DFT results

Task: estimate the r2SCAN result for Ba3SrTc2N6 (space group P-3m1).
Answer: electron effective mass 2.40 m_e

Q: What does r2SCAN+rVV10 give for CdNpI6 (space group P-31m)?
A: The electron effective mass is 8.90 m_e.

Q: What does r2SCAN+rVV10 give for In2BrCl (space group Amm2)?
A: The electron effective mass is 0.26 m_e.

Task: estimate the r2SCAN+rVV10 result for C2H15MgNO11S (space group P-1).
Answer: electron effective mass 9.10 m_e

Q: What does r2SCAN give for hexagonal LiZnSb (space group P63mc)?
A: The electron effective mass is 0.29 m_e.

Task: estimate the r2SCAN+U+rVV10 result for Al2TiBr8 (space group Pnnm).
Answer: electron effective mass 25.00 m_e

Q: What does r2SCAN+U give for orthorhombic perovskite GdCoO3?
A: The electron effective mass is 1.10 m_e.

Q: What does r2SCAN+rVV10 give for TlAu3O6 (space group C2/m)?
A: The electron effective mass is 1.40 m_e.

Task: estimate the r2SCAN+rVV10 result for Ba3B2S6 (space group C2/m).
Answer: electron effective mass 0.94 m_e

Task: estimate the r2SCAN result for Na2C2O4 (sodium ethanedioate) (space group P21/c).
Answer: electron effective mass 3.00 m_e

Task: estimate the r2SCAN result for RbLuO2 (space group P63/mmc).
Answer: electron effective mass 0.58 m_e

Q: What does r2SCAN+rVV10 give for RaRe2O8 (space group P-3m1)?
A: The electron effective mass is 1.80 m_e.

Q: What does r2SCAN+rVV10 give for BiSAt (space group P21/m)?
A: The electron effective mass is 0.26 m_e.

Task: estimate the r2SCAN+rVV10 result for VOF3 (vanadium trifluoride oxide) (space group P21/c).
Answer: electron effective mass 9.70 m_e

Q: What does r2SCAN give for Y4GaSbS9 (space group Aea2)?
A: The electron effective mass is 3.10 m_e.

Q: What does r2SCAN give for Rb2HgPdF6 (space group Fm-3m)?
A: The electron effective mass is 0.80 m_e.

Q: What does r2SCAN+rVV10 give for C10H6N6O3 (space group P-1)?
A: The electron effective mass is 7.20 m_e.

Task: estimate the r2SCAN result for KOs(PO4)2 (space group R-3).
Answer: electron effective mass 5.20 m_e

Q: What does r2SCAN+rVV10 give for Rb3LaPu2S6 (space group C2/m)?
A: The electron effective mass is 12.00 m_e.

Task: estimate the r2SCAN+rVV10 result for C8H6ClI (space group P1).
Answer: electron effective mass 3.60 m_e

Task: estimate the r2SCAN+rVV10 result for Sn4TeSe3 (space group Pm).
Answer: electron effective mass 0.26 m_e

Task: estimate the r2SCAN+rVV10 result for C4H4N4O2Zn (space group P21/c).
Answer: electron effective mass 6.90 m_e

Task: estimate the r2SCAN result for Sr2AcPaO6 (space group P21/c).
Answer: electron effective mass 31.00 m_e

Task: estimate the r2SCAN+U result for ZnMnTa2O8 (space group C2).
Answer: electron effective mass 15.00 m_e

Task: estimate the r2SCAN+U result for ZnMn4O8 (space group R-3m).
Answer: electron effective mass 3.50 m_e

Q: What does r2SCAN+rVV10 give for C35H24N2O14Rh2 (space group P-1)?
A: The electron effective mass is 2.40 m_e.

Task: estimate the r2SCAN+rVV10 result for C10H15Cl (space group P-1).
Answer: electron effective mass 0.96 m_e

Q: What does r2SCAN+rVV10 give for Cs3Cu3P2 (space group R-3m)?
A: The electron effective mass is 0.52 m_e.

Q: What does r2SCAN+U give for Ra2CoNbO6 (space group I4/mmm)?
A: The electron effective mass is 5.00 m_e.

Q: What does r2SCAN give for Ac3Tc2O10 (space group C2/m)?
A: The electron effective mass is 3.00 m_e.

Task: estimate the r2SCAN result for Au7P10I (space group P-62m).
Answer: electron effective mass 0.21 m_e

Task: estimate the r2SCAN+rVV10 result for AgCuCl6 (space group P-1).
Answer: electron effective mass 3.60 m_e